Calculated properties

a-InGaZnO$_{4}$ (low density, 4.75 g/cc), O atom (neighbours Zn at 2.08 Å (which has 4 O), In at 2.18 Å (6 O), In at 2.19 Å (5 O), In at 2.27 Å (5 O)), pristine, quenched model 3, 1 eV broadening, energies calibrated against the measured ZnO peak by r²SCAN with half a core hole (remark: such values missed their lab check; a learned potential made the glass) -> O K-edge onset energy (σ = 0.25 Mb) 531.59 eV, O K-edge XAS centroid (528–548 eV) 538.20 eV, energy position of peak 1 of 3 in the O K-edge X-ray absorption near-edge structure 533.6 eV, energy of the 2nd of 3 maxima in the oxygen K-edge X-ray absorption spectrum 537.4 eV, O K-edge absorption peak energy (3rd of 3 peaks) 539.2 eV